DFT results

## Au1 Cl2 Cu1 (P3m1)
PET-OMat-S (machine-learned potential) results
volume: 22.0 Å³ per atom

## N8 Si5 Ti1 (Pm)
DFT (PBEsol) results
lattice constant a: 7.703 Å
lattice constant b: 2.949 Å
lattice constant c: 7.738 Å
density: 3.240 g/cm³
mean distance to the nearest neighbour: 1.745 Å
β of the conventional cell: 118.9 °

## Ir1 Mo2 Si4 Zr1 (Pm)
DFT (PBEsol) results
formation energy: -0.44 eV per atom

## Hg1 Mg1 Te3 Zn1 (Imm2), uniaxial strain ∥ [010]: -1%
DFT-LDA results
computed band gap: 0.66 eV

## Cd1 Ge2 I6 (P-3m1)
rev-vdW-DF2 results
volume: 35.9 Å³ per atom

## β-tridymite SiO₂, biaxially strained by +2% in the (0001) plane, cell otherwise fixed
DFT (PBEsol) results
remark: doubtful
hole mass (harmonic mean over directions): 1.508 m_e

## Ir1 O8 Ru1 Sr4 (C2/m), -2% (010) biaxial strain
SevenNet-0 (machine-learned potential) results
energy relative to the unstrained cell: 6.700 meV/atom
mean in-plane stress, positive in tension: -3.876 GPa

## Sb, sheet
DFT-LDA results
electron affinity: 3.88 eV